DFT results

Within LAK on r²SCAN geometries, a Zn atom (bonded to 4 O; 3.96 Å from the defect) at an O vacancy (charge +2; the missing O was bonded to 1 In, 1 Ga and 2 Zn; nearest metals Zn at 1.8 Å, Zn at 1.8 Å, Ga at 2.7 Å, In at 3.0 Å and Zn at 3.0 Å) in amorphous InGaZnO4 (cooled at 3 K/ps) (remark: such values missed their lab check; a learned potential made the glass; includes a lasting rearrangement of the glass) is found to have a ⁶⁷Zn C_Q of 23.2 MHz.